MoW2VSi8 in P4/mmm, tetragonal / r²SCAN+SOC / density of states within about 0.4 eV of the Fermi level 0.218 states/eV per atom
Pt3Ti2Hf3 in P63/mcm, hexagonal, neutral platinum vacancy defect (Vac(Pt)), 32-atom cell / DFT (r2SCAN) / density of states within about 0.4 eV of the Fermi level 0.875 states/eV per atom
InScY2O in P4/mmm, tetragonal / DFT-LDA / density of states within about 0.4 eV of the Fermi level 0.671 states/eV per atom
Hf2Se3Te in Cm, monoclinic, neutral hafnium vacancy defect (Vac(Hf)) (next to 6 Se), 36-atom cell / rVV10 / density of states within about 0.4 eV of the Fermi level 0.349 states/eV per atom
IrBa2O6 in Fm-3m, cubic / hybrid DFT (HSE06) / density of states within about 0.4 eV of the Fermi level 0.530 states/eV per atom
Sc8As3Te3Se in R-3m, rhombohedral, neutral tellurium vacancy defect (Vac(Te)), 30-atom cell / DFT (r2SCAN) / density of states within about 0.4 eV of the Fermi level 0.566 states/eV per atom
Sn2GeSi2 in P-1, triclinic, lead incorporated on the tin sublattice (Pb(Sn)) (next to 1 Ge, 2 Si and 1 Sn), 1 in 12 / DFT (r2SCAN) / density of states within about 0.4 eV of the Fermi level 0.071 states/eV per atom
AgCuIn4 in Cccm, neutral Ag-on-Cu antisite, 36-atom cell / hybrid DFT (HSE06) / density of states within about 0.4 eV of the Fermi level 0.306 states/eV per atom
Ru7IrSi8 in Fmmm, neutral Si vacancy (next to 2 Ir and 6 Ru), 32-atom cell / DFT (PBEsol) (remark: doubtful) / density of states within about 0.4 eV of the Fermi level 0.197 states/eV per atom
AlTa2Zr2C3 in P3m1, trigonal / DFT (PBEsol) / density of states within about 0.4 eV of the Fermi level 0.341 states/eV per atom
HfTi2NbN4 in P4mm, neutral Ti vacancy (site 1 of 2), 32-atom cell / hybrid DFT (HSE06) / density of states within about 0.4 eV of the Fermi level 0.291 states/eV per atom
MoTa3S6Se2 in Imm2, orthorhombic / HSE06+D3(BJ) / density of states within about 0.4 eV of the Fermi level 0.408 states/eV per atom
Zr5Te4 in I4/m, tetragonal, magnesium incorporated on the zirconium sublattice (Mg(Zr)) (7-fold site), 1 in 15 / r²SCAN+SOC / density of states within about 0.4 eV of the Fermi level 0.633 states/eV per atom
Mo5RuPtAl in Pmm2 / HSE12s / density of states within about 0.4 eV of the Fermi level 0.452 states/eV per atom
La2Pd4As3P in P-4m2, neutral Pd vacancy (site 3 of 3), 40-atom cell / DFT (PBEsol) / density of states within about 0.4 eV of the Fermi level 0.418 states/eV per atom
ZnPd5Se in P4/mmm, tetragonal, silver incorporated on the palladium sublattice (Ag(Pd)) (12-fold site), 1 in 20 / BEEF-vdW / density of states within about 0.4 eV of the Fermi level 0.318 states/eV per atom
PdPt4V5 in P4/mmm, tetragonal, gold incorporated on the platinum sublattice (Au(Pt)) (site 2 of 2), 25% Au / hybrid DFT (HSE06) / density of states within about 0.4 eV of the Fermi level 0.482 states/eV per atom
Cu2AsO4 in I41/amd, tetragonal / DFT (PBEsol) / density of states within about 0.4 eV of the Fermi level 0.336 states/eV per atom / spin polarisation near the Fermi level -64.02 % / largest spin moment on one atom 0.356 μB
Ta3B4 in Immm, Se substituting for B (9-fold site), 1 in 20 / DFT (r2SCAN) / density of states within about 0.4 eV of the Fermi level 0.298 states/eV per atom
Y8AsP3Te4 in R-3m, rhombohedral, scandium incorporated on the yttrium sublattice (Sc(Y)) (next to 1 As, 2 P and 3 Te), 1 in 16 / hybrid DFT (HSE06) / density of states within about 0.4 eV of the Fermi level 0.307 states/eV per atom
Y4TeSe2 in R-3m, rhombohedral, neutral selenium self-interstitial (Se(i)), 28-atom cell / rev-vdW-DF2 / density of states within about 0.4 eV of the Fermi level 0.501 states/eV per atom
Ca3Pd2Ag7 in R-3m, Co substituting for Pd, 25% Co / DFT (r2SCAN) (remark: doubtful: the cells may be in different spin or electronic states, so their differences needn't come from the stated change) / density of states within about 0.4 eV of the Fermi level 0.470 states/eV per atom / spin polarisation near the Fermi level -15.12 % / net spin moment of the cell 1.81 μB / largest spin moment on one atom 2.006 μB
Ni7CoGe4 in Pm, monoclinic, copper incorporated on the nickel sublattice (Cu(Ni)) (site 2 of 7), 1 in 14 / hybrid DFT (HSE06) / density of states within about 0.4 eV of the Fermi level 0.283 states/eV per atom
Mn2Ni3Si in P63/mmc, Zn substituting for Si, 1 in 6 / hybrid DFT (HSE06) / density of states within about 0.4 eV of the Fermi level 0.331 states/eV per atom / spin polarisation near the Fermi level -4.98 % / net spin moment of the cell 56.2 μB / largest spin moment on one atom 4.253 μB
AlCu3 in Pm-3n, cubic, germanium incorporated on the aluminum sublattice (Ge(Al)), 1 in 8 / DFT (r2SCAN) / density of states within about 0.4 eV of the Fermi level 0.240 states/eV per atom
AuSrF4 in I4/mcm, tetragonal, neutral gold self-interstitial (Au(i)), 24-atom cell / vdW-DF3-opt1 / density of states within about 0.4 eV of the Fermi level 0.285 states/eV per atom
Al5CoY in P4/mmm, tetragonal, cadmium incorporated on the aluminum sublattice (Cd(Al)) (12-fold site), 1 in 20 / TM (remark: doubtful: the k-mesh, or the interpolation on it, may be too coarse) / density of states within about 0.4 eV of the Fermi level 0.304 states/eV per atom
Mo8P5 in Pm, monoclinic, neutral phosphorus vacancy defect (Vac(P)) (site 3 of 5), 26-atom cell / DFT-LDA / density of states within about 0.4 eV of the Fermi level 0.663 states/eV per atom
Pt3RuSr2Ge4 in P-4m2, tetragonal, neutral platinum self-interstitial (Pt(i)), 30-atom cell / HSE12 / density of states within about 0.4 eV of the Fermi level 0.264 states/eV per atom
Sn4Ge3Si3 in Imm2, orthorhombic / r²SCAN+D3(BJ) / density of states within about 0.4 eV of the Fermi level 0.061 states/eV per atom
W4NbTiN6 in Pmm2, orthorhombic, neutral tungsten vacancy defect (Vac(W)) (site 1 of 2), 48-atom cell / vdW-DF-cx / density of states within about 0.4 eV of the Fermi level 0.310 states/eV per atom
RhRu3Y2Si4 in P-4m2, tetragonal / optPBE-vdW / density of states within about 0.4 eV of the Fermi level 0.440 states/eV per atom